At the MACE-MPA-0 (machine-learned potential) level, IrNbSi (space group Pnma) (fixed ZrIrSi cell) shows a compression modulus of 153 GPa.

According to PET-OMat-S+D3(BJ) (machine-learned potential), magnesium indium selenide (space group I-4) has a compression modulus of 31 GPa.

According to PBEsol, Pb3YTe4 (space group Cmmm) has a compression modulus of 44 GPa.

At the MACE-MPA-0 (machine-learned potential) level, TaCu2LiSeS3 (space group C2) shows a compression modulus of 23 GPa.

At the SevenNet-l3i5 (machine-learned potential) level, Ni4PdCo2Ru (space group P-4m2) shows a compression modulus of 217 GPa.

According to r2SCAN, SnAl2Te (space group I-42d) has a compression modulus of 47 GPa.

At the r2SCAN level, AlIr6Zr (space group P4/mmm) shows a compression modulus of 295 GPa.

At the SevenNet-0 (machine-learned potential) level, Zn4N (space group Pm-3m) shows a compression modulus of 63 GPa.

According to PET-OMat-S+D3(BJ) (machine-learned potential), ordered MgS0.2Te0.8 (space group Imm2) has a compression modulus of 40 GPa.

According to r2SCAN, KBaAs (space group F-43m) has a compression modulus of 24 GPa.

According to PET-OMat-S (machine-learned potential), Pt6CoW (space group Fmmm) has a compression modulus of 246 GPa.

According to PET-OMat-S (machine-learned potential), Nb2Ta6Zr (space group P-3m1) has a compression modulus of 159 GPa.

At the PBEsol level, Ga2Cu2La (space group P4/nmm) shows a compression modulus of 96 GPa.

At the LDA level, Cd2TlFe3 (space group P4/mmm) shows a compression modulus of 122 GPa.

At the PET-OMat-S (machine-learned potential) level, AlGa3BP5 (space group R3m) shows a compression modulus of 86 GPa.

According to PET-OMat-S (machine-learned potential), FeBe4Ge (space group F-43m) (fixed Be4FeSi cell) has a compression modulus of 195 GPa.